Computed values

| crystal | symmetry | system | theory | remark | result |
|---|---|---|---|---|---|
| ZnGaPS | R3m | - | HSE06+D3 | - | E_f -0.71 eV atom⁻¹ |
| Hf12NiBe11HgCs2Te12 | #1 | - | r²SCAN+rVV10 | - | E_f -0.68 eV atom⁻¹ |
| GdHg8Zn7PSe8S7 | R3m | - | r²SCAN+rVV10 | the magnetic order is undecided | net spin moment 0.22 μ_B/atom |
| HP3-silicon disulfide | - | Al(Si) defect | the study of a defect (r²SCAN, along one configuration coordinate) | - | width of the acceptor-related luminescence band at room temperature 0.41 eV; defect Huang-Rhys factor S 10.0 |
| AgHfTi2S6 | P-31m | (2-1-11) surface | r2SCAN | - | surface energy per unit area 0.46 J m⁻² |
| LaZn3AlTi3O12 | R-3 | - | HSE06 | - | theoretical smallest valence-to-conduction band separation at the same k-point 3.20 eV |
| Ti2CoMgO6 | #146 | - | HSE06 | - | theoretical smallest valence-to-conduction band separation at the same k-point 4.06 eV; density ρ 4.47 g/cm^3; E_compound − E_competing phases 5 meV/atom |
| NbTa2Sb5O16 | #2 | - | r2SCAN | - | density ρ 6.75 g/cm^3; E_compound − E_competing phases 6 meV/atom; cohesive energy 5.48 eV atom⁻¹ |
| Sc2TaS6 | R-3 | (10-17) surface | vdW-DF-cx | - | surface energy per unit area 0.35 J m⁻² |
| BaSi7P10 | #1 | (001)-oriented surface | r²SCAN+rVV10 | may be polar | surface energy per unit area 0.91 J m⁻² |
| Zn2BiBa3RbGe3O14 | #4 | - | HSE06 | - | theoretical VBM–CBM gap 2.85 eV |
| Mg3Zn12GeF32 | Cmmm | - | HSE06 | - | theoretical Eg (with SOC) 4.48 eV |